crystal & case & functional & result \\
\hline
Sc3IrGa2Al3 & (10-10) film, about 12 Å thick (on the ordered crystal's own axes) & DFT-PBEsol & D(E) averaged from about 0.2 eV below to about 0.2 eV above E$_F$ 0.672 states/eV per atom \\
scandium orthoaluminate (ScAlO$_3$) & thin film exposing the (010) face, around 8 Å in thickness, indices relative to the ordered structure's axes, outermost Sc exchanged for Y & DFT-PBEsol & computed E$_g$ (direct) 3.503 eV \\